crystal  symmetry  case  theory  remark  result
Ni2TaAl  Fm-3m  -  LAK  not checked against measurements; the lattice has imaginary phonons at 295 K in one or more functionals  ballistic conductance per area (across the (001) plane) 0.581 ×10¹⁵ S/m²; ballistic conductance per area (across the (110) plane) 0.614 ×10¹⁵ S/m²; ballistic conductance per area (across the (111) plane) 0.646 ×10¹⁵ S/m²; ballistic conductance per area (mean over all planes) 0.619 ×10¹⁵ S/m²
ZrSn2 intermetallic  Fddd  r2SCAN structure, axes a < b < c  r²SCAN  -  ballistic conductance per area (across the (001) plane) 0.373 ×10¹⁵ S/m²; ballistic conductance per area (across the (100) plane) 0.455 ×10¹⁵ S/m²; ballistic conductance per area (across the (010) plane) 0.395 ×10¹⁵ S/m²; ballistic conductance per area (across the (110) plane) 0.438 ×10¹⁵ S/m²; ballistic conductance per area (across the (101) plane) 0.430 ×10¹⁵ S/m²; ballistic conductance per area (across the (011) plane) 0.416 ×10¹⁵ S/m²
SrAu3Ge (strontium gold germanide)  P4/nmm  r2SCAN structure  r²SCAN + SOC  -  ballistic conductance per area (across the (001) plane) 0.503 ×10¹⁵ S/m²; ballistic conductance per area (across the (100) plane) 0.442 ×10¹⁵ S/m²; ballistic conductance per area (across the (110) plane) 0.399 ×10¹⁵ S/m²; ballistic conductance per area (across the (101) plane) 0.521 ×10¹⁵ S/m²; ballistic conductance per area (across the (111) plane) 0.491 ×10¹⁵ S/m²
LiIr3 intermetallic  Imm2  r2SCAN structure, axes a < c < b  r²SCAN  -  ballistic conductance per area (across the (111) plane) 1.10 ×10¹⁵ S/m²
SrNi2Ge  P63/mmc  r2SCAN structure  r²SCAN + SOC  -  ballistic conductance per area (across the (0001) plane) 0.189 ×10¹⁵ S/m²; ballistic conductance per area (across the (10-10) plane) 0.862 ×10¹⁵ S/m²; ballistic conductance per area (across the (11-20) plane) 0.849 ×10¹⁵ S/m²; ballistic conductance per area (across the (10-11) plane) 0.818 ×10¹⁵ S/m²
NaCl-type yttrium monosulfide  -  r2SCAN structure  LAK  -  ballistic conductance per area (across the (001) plane) 0.707 ×10¹⁵ S/m²; ballistic conductance per area (across the (110) plane) 0.760 ×10¹⁵ S/m²; ballistic conductance per area (across the (111) plane) 0.779 ×10¹⁵ S/m²
AuCu3-type YIn3  Pm-3m  -  HSE  not checked against measurements  ballistic conductance per area (across the (001) plane) 0.667 ×10¹⁵ S/m²; ballistic conductance per area (across the (110) plane) 0.666 ×10¹⁵ S/m²; ballistic conductance per area (across the (111) plane) 0.655 ×10¹⁵ S/m²; ballistic conductance per area (mean over all planes) 0.667 ×10¹⁵ S/m²
CsAgCl3  I4/mmm  r2SCAN structure  GGA-PBEsol  without dispersion, so weakly bound layers or chains may lie too far apart  ballistic conductance per area (across the (001) plane) 0.0597 ×10¹⁵ S/m²; ballistic conductance per area (across the (100) plane) 0.126 ×10¹⁵ S/m²; ballistic conductance per area (across the (110) plane) 0.121 ×10¹⁵ S/m²; ballistic conductance per area (across the (101) plane) 0.117 ×10¹⁵ S/m²; ballistic conductance per area (across the (111) plane) 0.120 ×10¹⁵ S/m²
gamma′-Cu3Al  -  r2SCAN structure, axes a < c < b  HSE  -  ballistic conductance per area (across the (111) plane) 0.991 ×10¹⁵ S/m²
Pd5InAs (palladium indium arsenide)  P4/mmm  r2SCAN structure  HSE  -  ballistic conductance per area (across the (001) plane) 0.250 ×10¹⁵ S/m²; ballistic conductance per area (across the (100) plane) 0.197 ×10¹⁵ S/m²; ballistic conductance per area (across the (110) plane) 0.208 ×10¹⁵ S/m²; ballistic conductance per area (across the (101) plane) 0.212 ×10¹⁵ S/m²; ballistic conductance per area (across the (111) plane) 0.208 ×10¹⁵ S/m²
Pt5Ga3 intermetallic  Cmmm  r2SCAN structure, axes c < a < b  GGA-PBEsol  the lattice has imaginary phonons at 295 K in one or more functionals  ballistic conductance per area (across the (111) plane) 0.526 ×10¹⁵ S/m²
LaRh3Ga2  P6/mmm  r2SCAN structure  r²SCAN + SOC  -  ballistic conductance per area (across the (0001) plane) 0.972 ×10¹⁵ S/m²; ballistic conductance per area (across the (10-10) plane) 0.375 ×10¹⁵ S/m²; ballistic conductance per area (across the (11-20) plane) 0.372 ×10¹⁵ S/m²; ballistic conductance per area (across the (10-11) plane) 0.852 ×10¹⁵ S/m²
Au3Cd intermetallic  Pm-3m  r2SCAN structure  GGA-PBEsol  -  ballistic conductance per area (across the (001) plane) 0.819 ×10¹⁵ S/m²; ballistic conductance per area (across the (110) plane) 0.861 ×10¹⁵ S/m²; ballistic conductance per area (across the (111) plane) 0.833 ×10¹⁵ S/m²
Y5Ge3  P63/mcm  r2SCAN structure  r²SCAN  -  ballistic conductance per area (across the (0001) plane) 0.200 ×10¹⁵ S/m²; ballistic conductance per area (across the (10-10) plane) 0.151 ×10¹⁵ S/m²; ballistic conductance per area (across the (11-20) plane) 0.151 ×10¹⁵ S/m²; ballistic conductance per area (across the (10-11) plane) 0.190 ×10¹⁵ S/m²
Li5Ni3N3 (lithium nickel nitride)  P-62m  r2SCAN structure  r²SCAN  -  ballistic conductance per area (across the (0001) plane) 1.28 ×10¹⁵ S/m²; ballistic conductance per area (across the (10-10) plane) 0.117 ×10¹⁵ S/m²; ballistic conductance per area (across the (11-20) plane) 0.122 ×10¹⁵ S/m²; ballistic conductance per area (across the (10-11) plane) 1.09 ×10¹⁵ S/m²
Sc2RuIn intermetallic  P4/mmm  -  LAK  not checked against measurements  ballistic conductance per area (across the (001) plane) 0.460 ×10¹⁵ S/m²; ballistic conductance per area (across the (100) plane) 0.300 ×10¹⁵ S/m²; ballistic conductance per area (across the (110) plane) 0.339 ×10¹⁵ S/m²; ballistic conductance per area (across the (101) plane) 0.370 ×10¹⁵ S/m²; ballistic conductance per area (across the (111) plane) 0.375 ×10¹⁵ S/m²; ballistic conductance per area (mean over all planes) 0.402 ×10¹⁵ S/m²
CaPtSi  Pnma  r2SCAN structure, axes b < a < c  GGA-PBEsol  -  ballistic conductance per area (across the (111) plane) 0.506 ×10¹⁵ S/m²
CaGa4  I4/mmm  r2SCAN structure  HSE  -  ballistic conductance per area (across the (001) plane) 0.191 ×10¹⁵ S/m²; ballistic conductance per area (across the (100) plane) 0.425 ×10¹⁵ S/m²; ballistic conductance per area (across the (110) plane) 0.410 ×10¹⁵ S/m²; ballistic conductance per area (across the (101) plane) 0.399 ×10¹⁵ S/m²; ballistic conductance per area (across the (111) plane) 0.397 ×10¹⁵ S/m²
B2 TiFe  -  r2SCAN structure  HSE  -  ballistic conductance per area (across the (001) plane) 0.270 ×10¹⁵ S/m²; ballistic conductance per area (across the (110) plane) 0.269 ×10¹⁵ S/m²; ballistic conductance per area (across the (111) plane) 0.271 ×10¹⁵ S/m²
orthorhombic Y3Ge5  -  r2SCAN structure, axes a < c < b  HSE  -  ballistic conductance per area (across the (111) plane) 0.233 ×10¹⁵ S/m²
Cs5Cd2Tl11 intermetallic  Amm2  r2SCAN structure, axes a < c < b  r²SCAN + SOC  -  ballistic conductance per area (across the (001) plane) 0.0186 ×10¹⁵ S/m²; ballistic conductance per area (across the (100) plane) 0.109 ×10¹⁵ S/m²; ballistic conductance per area (across the (010) plane) 0.0235 ×10¹⁵ S/m²; ballistic conductance per area (across the (110) plane) 0.105 ×10¹⁵ S/m²; ballistic conductance per area (across the (101) plane) 0.101 ×10¹⁵ S/m²; ballistic conductance per area (across the (011) plane) 0.0213 ×10¹⁵ S/m²
Sc3RuC4 (scandium ruthenium carbide)  Immm  r2SCAN structure, axes a < b < c  LAK  the lattice has imaginary phonons at 295 K in one or more functionals  ballistic conductance per area (across the (111) plane) 0.369 ×10¹⁵ S/m²
B33 ZrAl  -  r2SCAN structure, axes a < c < b  r²SCAN + SOC  -  ballistic conductance per area (across the (111) plane) 0.699 ×10¹⁵ S/m²
CrB-type niobium monoboride  -  -  r²SCAN (VASP)  not checked against measurements  ballistic conductance per area (across the (001) plane) 0.573 ×10¹⁵ S/m²; ballistic conductance per area (across the (100) plane) 0.450 ×10¹⁵ S/m²; ballistic conductance per area (across the (010) plane) 0.562 ×10¹⁵ S/m²; ballistic conductance per area (across the (110) plane) 0.465 ×10¹⁵ S/m²; ballistic conductance per area (across the (101) plane) 0.489 ×10¹⁵ S/m²; ballistic conductance per area (across the (011) plane) 0.568 ×10¹⁵ S/m²